We ran DFT-HSE06 on Sr3GaN3 [P63/m, hexagonal] and found that its theoretical E_gap is 1.44 eV.

We ran DFT-r2SCAN on NbIrGe [Pnma, orthorhombic] and found that its shear modulus is 103 GPa and its Young's modulus of elasticity is 270 GPa.

When SrPtIn [Pnma, orthorhombic] is calculated with DFT-r2SCAN, the D_calc is 8.98 g/cm^3, the E_hull (compound itself excluded from the hull) is -16 meV/atom, the energy of cohesion is 4.17 eV per atom and the total density of states (TDOS) at EF is 0.48 per eV per atom.

When Sc4AsS3 [R-3m, rhombohedral] is calculated with DFT-r2SCAN, the D_calc is 3.96 g/cm^3, the E_hull (compound itself excluded from the hull) is 14 meV/atom, the energy of cohesion is 5.47 eV per atom and the total density of states (TDOS) at EF is 0.45 per eV per atom.

When V5Mn4Os [P4/mmm, tetragonal] is calculated with DFT-PBEsol, the incompressibility is 275 GPa.

We ran DFT-r2SCAN on La2PdCu5 [Cmcm, orthorhombic] and found that its formation energy of the most stable exchange antisite pair is 0.22 eV.

We ran r²SCAN+rVV10 on Y2(CN2)3 [R-3c, rhombohedral] and found that its volume per atom is 16.1 Å^3/atom.

We ran DFT-r2SCAN on a (100)-oriented YNi2 surface [Fd-3m, cubic] and found that its energy of hydrogen adsorption with the regularized-restored SCAN (r²SCAN) functional is -0.92 eV, its energy of nitrogen adsorption with the regularized-restored SCAN (r²SCAN) functional is -2.41 eV and its hydrogen adsorption energy minus nitrogen adsorption energy with the r2SCAN meta-GGA functional is 1.48 eV.

When As_Si in Be2GeSiN4 [I-4, tetragonal] is calculated with r²SCAN, against HSE06's band edges, the EC − ED is 0.75 eV and the deepest defect level measured from the nearest band edge is 0.75 eV.

When the (10-11) surface of ErFe3(BO3)4 [R32] is calculated with r²SCAN+U, the adsorption energy of CO at a cation site is -0.59 eV.

We ran DFT-r2SCAN on a (113)-oriented Pd5AuTe surface [P4/mmm, tetragonal] and found that its surface energy σ is 1.14 J m-2.

When Pb2BiAsTe2 [C2/c, monoclinic] is calculated with r²SCAN+rVV10, the incompressibility is 51 GPa.

We ran DFT-HSE06 on MgBe2Te3 [Cc, monoclinic] and found that its theoretical Eg^dir is 3.10 eV and its theoretical Eg (with SOC) is 2.47 eV.

We ran DFT-r2SCAN on a (101)-oriented BiTh2N2 surface [I4/mmm, tetragonal] and found that its work function Φ is 3.88 eV.

We ran DD-r²SCANH with spin-orbit coupling on CaWO4 [P2/c] and found that its theoretical E_gap is 6.04 eV.

When Cu2ZnSnSe4 [I-42m] is calculated with DFT-PBEsol, the shear modulus is 25 GPa and the Young's modulus of elasticity is 67 GPa.